Calculated properties

[DFT (PBEsol)] NbLaBa2O6 (C2/m), (100)-plane biaxial strain: -2%: calculated smallest direct gap = 3.272 eV
[SevenNet-0 (machine-learned potential)] FeSi-type ruthenium monosilicide: volume = 13.0 Å³ per atom